Simulation summary

IrPtNi3Al5 intermetallic (P4mm) (+2.4% (001) biaxial strain) was studied in BLYP, where its density of electronic states g(E) within roughly 0.2 eV on either side of the Fermi level equals 0.350 states/eV per atom.
Within HSE06@PBE, CuAu-ordered AsGa2P (P-4m2) (-2% (001) biaxial strain) is found to have a computed E_g^dir of 2.035 eV. Experimentally, GaP0.5As0.5 (alloy, F-43m) has a smallest direct gap of 2.04 eV (polycrystal, 1e+17 carriers per cm³, 300 K, electroreflectance).
Within HSE06, V4ZnAlC2 (P-6m2) (+3% uniaxial strain along [1-100], other dimensions held) is found to have a computed energy gap of 0.00 eV.
the cerium iridium cobalt silicide CeIrCoSi2 (I-4m2) was studied in rMS-RPBEl, where its density of electronic states g(E) within roughly 0.2 eV on either side of the Fermi level equals 0.885 states/eV per atom.
Within r2SCAN, orthorhombic-II hafnium(IV) oxide (uniaxial strain ε = +2% along [010]) is found to have a median photon energy of the optical transitions of 9.436 eV, a strain energy of 3.366 meV/atom and a uniaxial stress (+ tensile, − compressive) of 5.631 GPa.
Co6Zn3Al2Ga intermetallic (Cmmm) was studied in PET-OMat-S (machine-learned potential), where its lowest zone-center optical phonon frequency (negative if imaginary) equals 89.88 cm⁻¹.
Within HSE06, As4GeSnTe8 (C2/m) is found to have a computed E_g^dir of 0.449 eV.
Within r2SCAN, BaAg2 intermetallic (P6/mmm) is found to have a compression modulus of 37 GPa.